[Stillinger-Weber (force field)] zinc sulfide (ZnS) in P3m1, -1% (10-10) biaxial strain: strain energy = 1.298 meV/atom, mean in-plane stress (negative in compression) = -1.109 GPa
[vdW-DF3-opt2] RhGe2 in Fm-3m (remark: without LO-TO splitting): ω_max(Γ) = 181 1/cm
[r2SCAN+D3(BJ)] WNb2ZrSe8 in Pmm2: crystal density = 6.716 g/cm3, average nearest-neighbor distance ⟨dNN⟩ = 2.583 Å, lattice parameter along the a axis = 3.472 Å, unit-cell parameter b = 12.93 Å, unit-cell edge length c = 6.020 Å, mean distance d_avg of the 6 nearest atoms from the Zr site = 2.663 Å
[Stillinger-Weber (force field)] Cd4SSe2Te in P-4m2: atomic volume = 28.4 A^3/atom
[PBEsol] Ca4K4AsP3 in Amm2: atomic volume = 31.0 A^3/atom
[MACE-MPA-0 (machine-learned potential)] Ga4B3P7 in R3: single-crystal elastic constant C44 = 42.51 GPa, ν_VRH = 0.279, Vickers hardness (empirical model) = 7.175 GPa, aggregate compressional wave velocity VP = 6.364 km s⁻¹, transverse acoustic velocity vT in polycrystalline form = 3.525 km s⁻¹, Debye characteristic temperature from elastic data = 460.3 K
[r2SCAN] RbTlF2 in Amm2: atomic volume = 22.9 A^3/atom
[r2SCAN] ordered SnSe0.8Te0.2 in Immm: atomic volume = 28.3 A^3/atom
[PET-OMat-S (machine-learned potential)] ZnPd4Hf in F-43m: aggregate compressional wave velocity VP = 4.467 km s⁻¹, transverse acoustic velocity vT in polycrystalline form = 2.214 km s⁻¹, Debye characteristic temperature from elastic data = 289.5 K
[r2SCAN] Ga2In5PSb6 in R3m, -2% (0001) biaxial strain: strain energy = 8.590 meV/atom, mean in-plane stress (negative in compression) = -2.192 GPa
[MACE-MPA-0 (machine-learned potential)] SnPd7 in Fm-3m: GH = 43.63 GPa, VRH-averaged elastic modulus E = 118.9 GPa, single-crystal elastic constant C11 = 174.6 GPa, single-crystal elastic constant C12 = 128.9 GPa, single-crystal elastic constant C44 = 67.18 GPa, ν_VRH = 0.362
[PBEsol] Mn2SrF6 in P-31m (remark: without LO-TO splitting): ω_max(Γ) = 417 1/cm
[PBEsol] Co5B2 in Cmmm: atomic volume = 8.8 A^3/atom
[sX-LDA] ordered Mg0.8Zn0.2Te in R3m: calculated minimum direct energy gap = 2.245 eV
[PET-MAD-S 1.6 (machine-learned potential)] In4BPAs4 in Imm2: atomic volume = 24.5 A^3/atom
[PBEsol] SnCdSSe in P2/m, -2.4% biaxial strain in the (001) plane (remark: doubtful): Im(ñ) at 589 nm = 1.877
[HSE06] Al12PtNi in P-1: density of electronic states g(E) within roughly 0.4 eV on either side of the Fermi level = 0.295 states/eV per atom
[mBEEF] Fe3Ni2 in P-3m1, on the lattice of Al3Ni2: calculated band-gap energy = 0.00 eV
[BLYP] TaW6Co in P4/mmm, on the lattice of TaW6Mo: magnetic moment = 0.21 μB per atom
[PET-OMAD-S+D3(BJ) (machine-learned potential)] Sr6N2BiP in Fm-3m: GH = 47.82 GPa, VRH-averaged elastic modulus E = 109.3 GPa, single-crystal elastic constant C11 = 128.7 GPa, single-crystal elastic constant C12 = 12.12 GPa, single-crystal elastic constant C44 = 41.87 GPa, ν_VRH = 0.143
[PBEsol] NbTaZnCa3O9 in P3m1: atomic volume = 12.6 A^3/atom
[PBEsol] ZrY2CaO6 in R3, shear strain of +2.25% between the [0001] and [11-20] directions: strain energy = 1.359 meV/atom, shear stress = 1.400 GPa
[r2SCAN+SOC] BiPd5 in Cmme, uniaxial strain ε = +1.5% along [100]: density of electronic states g(E) within roughly 0.4 eV on either side of the Fermi level = 0.700 states/eV per atom
[r2SCAN] MoW2NbSe8 in P3m1: density of electronic states g(E) within roughly 0.4 eV on either side of the Fermi level = 0.223 states/eV per atom